{"formula": "orthorhombic YF3", "case": "Cu incorporated on the Y sublattice (CuY)", "xc": "hybrid DFT (HSE06)", "remark": "this charge state isn't settled", "nearest-neighbor Cu-F distance (charge state -1) [Å]": 1.93, "Cu displacement from the ideal lattice site, charge state -1 [Å]": 0.81, "nearest-neighbor Cu-F distance (charge state -2) [Å]": 2.30, "Cu displacement from the ideal lattice site, charge state -2 [Å]": 0.25, "nearest-neighbor Cu-F distance (charge state -4) [Å]": 2.15, "Cu displacement from the ideal lattice site, charge state -4 [Å]": 1.24}